Computed values

Compound; Space group; System; Method; Result
HfZr2O; No. 15; -; r²SCAN+rVV10; calculated band gap 0.0 eV
IrP3O9; No. 2; -; HSE06 hybrid DFT; calculated band gap 4.3 eV
CuMnInSe3; No. 8; -; HSE06 hybrid DFT; "calculated direct gap E_g^dir 1.32 eV; calculated band gap in the presence of spin-orbit coupling 1.31 eV"
TiVN; No. 157; spin-orbit: if heavy; r2SCAN meta-GGA; "logarithmic moment ω_log of the Eliashberg spectral function at the r2SCAN level, after any spin-orbit correction 32.1 meV; r2SCAN London penetration depth λ_L in the clean limit, including any SOC correction 98 nm; clean-limit coherence length (r2SCAN, with any SOC correction) 710 nm; λ × mean-squared phonon energy from r2SCAN (SOC correction included, if any) 583 meV²"
(0 0 1) C2F6 surface; No. 12; -; r²SCAN+rVV10; VBM depth below vacuum 9.7 eV
rock salt MgSe; -; -; r2SCAN meta-GGA; lattice contribution to the thermal conductivity at 300 K, maximized over direction (Boltzmann equation, r2SCAN functional) 10.75 W/(m K)
Zr8C4O3; No. 166; -; r2SCAN meta-GGA; r2SCAN square-wire resistivity ρ (w = 8 nm, T = 300 K) 54.5 μΩ cm
(5 1 0) Cu2CdIn2Se5 surface; No. 20; -; r2SCAN meta-GGA; surface formation energy 0.5 J/m2
RuPtBe2; No. 225; -; r²SCAN+rVV10; E_f -0.5 eV atom⁻¹
Cs2AgNbS4; No. 70; -; HSEsol; calculated band gap 3.2 eV
Si2BP; I-42d; bands: hse06, direction: fastest, kelvin: 300, field: 100, length: 50; ensemble Monte Carlo (on r²SCAN's valleys corrected by HSE06); "electron v_d,max 1.64 10⁷ cm/s; E-field to attain 90% of max. electron velocity 23 kV/cm; percentage fall in electron velocity from its maximum on doubling the field 4 %; electron drift velocity under an applied field of 100 kV/cm 1.60 10⁷ cm/s; average energy per electron in an electric field of 100 kV/cm 0.262 eV; average electron transit velocity for the first 50 nm traveled in a 100 kV/cm field 2.02 10⁷ cm/s"
YAuO3; No. 57; -; r2SCAN meta-GGA; "shear modulus 49 GPa; E 130 GPa"